Calculated properties

At the rev-vdW-DF2 level, the band of the bend of OH bonded to Si (mixed with the Si-O stretch of OH bonded to Si; motion of the slab's own bonds; 2 modes per cell) at the reacting site after the step O-Hf(C5H5)(NMe2)2* → O-HfH(C5H5)(NMe2)* + MeN=CH2 (earlier: HfCp(NMe2)3 binds at O-H and loses NMe2 as HNMe2) on α-cristobalite SiO2(101) with 4.9 single silanols per nm² (1.6 nm² cell) (remark: not checked against measurements; the product may have lower forms) shows an integrated IR absorption intensity per cell, polarised along the surface normal of 3.0 km/mol.